First-principles data

formula & symmetry & case & measured & method & remark & result \\
\hline
Ti$_{4}$Fe & No. 87 & at 12 GPa & - & HSE06 & - & wavenumber of the lowest-lying optical phonon at the Brillouin zone centre (negative if imaginary) 87.88 cm-1 \\
lithium borocarbide (LiBC) & No. 187 & - & - & PBEsol & - & volume 7.6 A^3/atom \\
wurtzite MgTe & P63mc & at 3 GPa & MgTe (β, wurtzite, P63mc) at ambient pressure: band gap 3.49 eV (direct) & r²SCAN & - & computed minimum direct band gap 3.507 eV \\
PtSeTe & No. 164 & -1.5% uniaxial strain along [1-100] & - & r2SCAN+D3(BJ) & - & mean ε$_{trans}$ 0.679 % \\
Mg3CdSTe3 & R3m & - & - & PBEsol & - & conduction-band effective mass 0.17 m₀ \\
BeCdSn$_{2}$Bi$_{4}$ & No. 82 & - & - & PBEsol & - & wavenumber of the lowest-lying optical phonon at the Brillouin zone centre (negative if imaginary) 26.73 cm-1 \\
KMgZnBO$_{3}$Br$_{2}$ & No. 146 & - & - & PBEsol & - & volume 22.6 A^3/atom \\
titanium nitride bromide (TiNBr) & No. 166 & -3% uniaxial strain along [11-20], other dimensions held & - & r2SCAN-L & - & computed minimum direct band gap 1.226 eV \\
KLaSTe & No. 160 & - & - & PET-MAD-S 1.6 (machine-learned potential) & - & Hill-averaged shear modulus G$_{H}$ 19.86 GPa; Hill-averaged Young's modulus 49.38 GPa; elastic tensor component C$_{11}$ 65.05 GPa; elastic tensor component C$_{12}$ 19.51 GPa; elastic tensor component C$_{13}$ 19.33 GPa; elastic tensor component C$_{33}$ 45.86 GPa \\
La$_{2}$P & No. 141 & - & - & MACE-MPA-0 (machine-learned potential) & - & incompressibility 39 GPa \\
BaSbO$_{3}$ & No. 148 & -0.75% biaxial strain in the (11-20) plane & - & HSE06 & - & wavenumber of the lowest-lying optical phonon at the Brillouin zone centre (negative if imaginary) 36.76 cm-1 \\
K$_{2}$PbSe$_{2}$O$_{8}$ & No. 166 & -2.4% biaxial strain in the (11-20) plane & - & PET-OMat-S+D3(BJ) (machine-learned potential) & - & volume 15.2 A^3/atom \\
GeSi$_{5}$N$_{8}$ & No. 216 & -1.6% uniaxial strain along [111] & - & PET-OMat-S (machine-learned potential) & - & direction-averaged lattice contribution to the thermal conductivity at 300 K 72.43 W m⁻¹ K⁻¹; κ$_{lat}$ ⊥ c at 300 K 72.17 W m⁻¹ K⁻¹; κ$_{L}$,c(300 K) 72.96 W m⁻¹ K⁻¹; orientation-averaged phonon thermal conductivity at 300 K for isotopically pure material 77.77 W m⁻¹ K⁻¹ \\
BeMg$_{3}$SeS$_{3}$ & No. 8 & - & - & PBEsol & - & incompressibility 60 GPa \\
LaSbS2F2 & Pmn21 & +2.25% biaxial strain in the (001) plane & - & r²SCAN & - & wavenumber of the lowest-lying optical phonon at the Brillouin zone centre (negative if imaginary) -85.35 cm-1; mean electronic dielectric constant ε$_{∞}$ 5.696; directionally averaged long-wavelength refractive index 2.387 \\
KIBr$_{2}$ & No. 166 & - & - & SCAN & - & ΔE$_{f}$ -1.18 eV atom⁻¹ \\
Pb$_{2}$CaMoO$_{6}$ & No. 12 & - & - & HISS & - & conduction-band effective mass 0.80 m₀ \\
Au$_{2}$In & No. 227 & - & - & OFR2 & - & volume 19.9 A^3/atom \\
Ti4GeC2Sb & P-6m2 & - & - & PBEsol+DMFT & - & largest paramagnetic-state d-shell local moment at long times 0.095 Bohr magnetons; highest instantaneous on-site magnetic moment of the d electrons 1.583 Bohr magnetons; quasiparticle mass renormalization 1.111 \\
HfTi$_{3}$O$_{8}$ & No. 21 & - & - & ωB97X & - & computed VBM–CBM gap 8.79 eV \\
ScAg2Zn & Fm-3m & - & - & PBEsol & - & volume 16.9 A^3/atom \\
CsCl-type PtAl & - & - & - & EAM (force field) & without LO-TO splitting & maximum zone-center phonon frequency (no LO-TO splitting) 199 cm-1 \\
MgCeCo$_{2}$P$_{2}$ & No. 164 & - & - & SevenNet-l3i5 (machine-learned potential) & - & Hill-averaged shear modulus G$_{H}$ 53.58 GPa; Hill-averaged Young's modulus 141.5 GPa; elastic tensor component C$_{11}$ 223.1 GPa; elastic tensor component C$_{12}$ 104.4 GPa; elastic tensor component C$_{13}$ 88.99 GPa; elastic tensor component C$_{33}$ 181.6 GPa \\
CdZn$_{2}$SeS$_{2}$ & No. 9 & - & - & PET-MAD-S 1.6 (machine-learned potential) & - & ΔE$_{f}$ -0.91 eV atom⁻¹ \\